DFT results

Formula & Space group & Case & Functional & Remark & Result \\
\hline
orthorhombic SnBi₃O₇ & C222₁ & - & r2SCAN meta-GGA & doubtful: the average over energy may be far from the value at the Fermi level itself, and can even change the other way & DOS near EF (about ±0.4 eV) 0.286 states/eV per atom \\
Pu2C3-type diyttrium tricarbide & - & -3% [110] uniaxial strain & mBEEF & - & DOS near EF (about ±0.4 eV) 0.278 states/eV per atom; strain energy 1.340 meV atom⁻¹; uniaxial stress (tension positive) -4.172 GPa \\
orthorhombic SrLaAg₂Si₂ & Pmma & same cell size and shape as SrLaZn₂Si₂ & PBEsol+D3(BJ) & - & DOS near EF (about ±0.4 eV) 0.496 states/eV per atom \\
tetragonal HgInGa₄S₈ & P-42m & - & DFT-LDA & - & DOS near EF (about ±0.4 eV) 0.181 states/eV per atom \\